Simulation summary

dolomite-type MgSrC2O6; MACE-MPA-0 (machine-learned potential); frequency of the lowest Γ-point optical mode (negative values denote imaginary frequencies): 97.93 cm-1